First-principles data

bare (100) facet of ZrN, etch step HBr(g) → Br (on 1 Zr) + H (on 1 N) (HBr splitting its H-Br bond, starting over Zr and N), 1.36 nm² surface cell / r²SCAN+rVV10 / ZPVE correction to ΔE_rxn (product relative to separated reactants) 0.13 eV
amorphous Al2O3, reaction Al-O + HF → Al-F + H-O of one molecule with one Al-O bond, at one 1.91 Å bond picked as typical, with the attacked Al bonded to 5 O, and the leaving O to 4 Al at angles of 91°, 92° and 156° to the bond / r²SCAN+rVV10 (remark: a learned potential made the glass; the molecule splits at another bond first; the attacked bond doesn't fully break) / zero-point energy correction to the reaction energy (relative to the free gas and the empty glass) 0.10 eV
β-Si3N4(0001) with 6.0 surface NH2 and 6.0 surface NH species per square nanometre, reaction N-H* + Si(nPr)Cl3 → N-Si(nPr)Cl2* + HCl (first ligand exchange), 1.50 nm² surface cell / r²SCAN+rVV10 (remark: other bonds change too) / zero-point correction to ΔE_rxn, from the separated reactants to the separated products -0.12 eV
Si0.5Ge0.5(100)-(2×1), with one H on each dimer atom, etch step (*Si)2(*SiH)GeH + H2O2(g) → (*Si)2GeH(OH) + *SiH(OH) (H2O2 breaking the Ge-Si dimer bond), at a site where one Ge atom starts bonded to H at 1.54, Si at 2.40, Si at 2.41, Si at 2.44 Å, 1.22 nm² cell / r²SCAN+rVV10 (remark: one random arrangement of the alloy) / ZPVE correction to ΔE_rxn (product relative to separated reactants) 0.06 eV
hydroxylated anatase-phase TiO2 (001), terminal OH site density 4.7 per nm², reaction O-H* + O-Ti(NMe2)3* → (O)2Ti(NMe2)2* + HNMe2 (later ligand exchange; following O-H* + Ti(NMe2)4 → O-Ti(NMe2)3* + HNMe2; the grafted Ti is bonded to one O of the surface), 1.28 nm² surface cell / r²SCAN+rVV10 (remark: may be largely strain) / ΔZPE of reaction (to separated products) -0.01 eV
otherwise clean Si(001)-2×1 in which one As atom replaces the first atom's dimer partner, reaction Cl* + H* → HCl(g) (recombinative desorption) at neighbouring atoms of two dimers in one row (Si-Cl and Si-H), 2.36 nm² surface cell / r²SCAN+rVV10 / ΔZPE of reaction (to separated products) -0.08 eV
bare Si(100), with buckled dimers (p(2×2)), etch step ClF3(g) → ClF (near the surface, with no covalent bond to it) + 2 F (each on 1 Si) (ClF3 breaking its Cl-F bond), 1.18 nm² cell / r²SCAN+rVV10 / ZPE correction to ΔE_rxn (product relative to separated reactants) 0.04 eV
amorphous InGaZnO4 with 6.9 OH per nm², reaction O-H* + O-BCl2* → (O)2BCl* + HCl (later ligand exchange; following O-H* + BCl3 → O-BCl2* + HCl; the grafted B is bonded to one O and one OH of the surface), 1.16 nm² cell / r²SCAN+rVV10 (remark: one patch of a glass that a learned potential made; the initial surface has a lower form) / ΔZPE of reaction (to separated products) -0.14 eV